Calculated properties

Compound & Case & Theory & Remark & Lower bound on the orders of magnitude by which uptake is faster on Cu(111) than on HfO$_2$ at 350 °C & log10(uptake rate on Cu(111) / uptake rate on HfO$_2$) at 350 °C, upper limit \\
\hline
pristine Cu(111) compared to a-HfO$_2$ with a surface OH density of 6.7 per nm² & initial uptake of tetrakis(tert-butoxo)hafnium after the inhibitor 3-hexyne (100 Pa; a layer with a one-molecule gap in each cell wherever it stays), precursor at 10 Pa & transition-state theory on rev-vdW-DF2//r2SCAN+rVV10 (no better than guessing on published processes) & this method missed its lab check on sticking probabilities; first steps on ideal surfaces, not a film's selectivity; one patch of a glass that a learned potential made; the limits are for a further step that takes 1 s or no time; this approach missed its lab check on selectivity; uptake on Cu(111) is rough & -9.4 & -5.1 \\